DFT results

Formula	Functional	Remark	Density of electronic states g(E) within roughly 0.2 eV on either side of the Fermi level [states/eV per atom]
A15 CoV3	DFT (LDA)	doubtful	0.774